Formula; Theory; Remark; Eb of the adatom relative to the free atom (negative = bound) [eV]
a single Ru adatom on Ta(110) under 3% of biaxial tension; r2SCAN+rVV10; this method missed its lab check on metal adatoms; -6.898
a single Ru adatom on one layer of pseudomorphic Ta on W(110); r2SCAN+rVV10; "this method missed its lab check on metal adatoms; the added element's arrangement is assumed"; -6.578
a single Mo adatom on one layer of pseudomorphic Ag on Mo(110); PBEsol; "the same calculation in r2SCAN+rVV10 missed its lab check on metal adatoms; the clean slab's structure differs between functionals; the added element's arrangement is assumed"; -2.514
W monomer on a monolayer of Pd strained pseudomorphically to Ru(0001); PBEsol; "the same calculation in r2SCAN+rVV10 missed its lab check on metal adatoms; functionals disagree on its spin; the added element's arrangement is assumed"; -4.809
Cu adatom on Cu(100), 1.5% biaxial tension; RPBE; the same calculation in r2SCAN+rVV10 missed its lab check on metal adatoms; -2.528
single Ti adatom supported on a MoS₂ monolayer sheet; r2SCAN+rVV10; "this method missed its lab check on metal adatoms; the adatom is metastable, as it's lower once it enters or rearranges the surface; functionals disagree on its spin"; -2.413
single W adatom on monolayer h-BN; r2SCAN+rVV10; this method missed its lab check on metal adatoms; -0.339
one Mo atom adsorbed on clean p(2×2)-reconstructed Si(100) with asymmetric dimers; PBEsol; "the same calculation in r2SCAN+rVV10 missed its lab check on metal adatoms; it lies within the top layers, so is no ordinary adatom"; -5.660
one Ir adatom on the Rh(111) surface biaxially compressed by 1.5%; RPBE; "the same calculation in r2SCAN+rVV10 missed its lab check on metal adatoms; functionals disagree on its spin"; -4.395
Cu monomer on a monolayer of Ni strained pseudomorphically to Co(0001); r2SCAN+rVV10; "this method missed its lab check on metal adatoms; the added element's arrangement is assumed"; -3.245
single Ir adatom on a (1×1) Cu bilayer on Ir(111); RPBE; "the same calculation in r2SCAN+rVV10 missed its lab check on metal adatoms; the adatom is metastable, as it's lower once it enters or rearranges the surface; it's partly embedded in the top layer; the added element's arrangement is assumed"; -3.948
one adsorbed Si atom on the bare (100) surface of TiN; RPBE; not checked against measurements; -3.443